DFT results

## Ga₃InPAs₃ (Pmm2, no. 25), neutral vacancy on the P sublattice (VP), 32-atom cell, chemical potentials of the pure elements
r²SCAN results
energy of formation: 3.02 eV

## PtHf₃Se₈ (P3̄m1, no. 164), neutral vacancy on the Pt sublattice (VPt), 48-atom cell, chemical potentials of the pure elements
r2SCAN+D3(BJ)+SOC results
remark: doubtful: it includes the strain energy of another functional's geometry
energy of formation: 4.19 eV

## ScInN2 (Pmmm), neutral In vacancy (site 1 of 2), 24-atom cell, from the pure elements
r²SCAN results
energy of formation: 5.05 eV

## Pd₉WMg₂ (P4/mmm, no. 123), neutral vacancy on the Mg sublattice (VMg), 48-atom cell, chemical potentials of the pure elements
PET-OMAD-S (machine-learned potential) results
energy of formation: 3.23 eV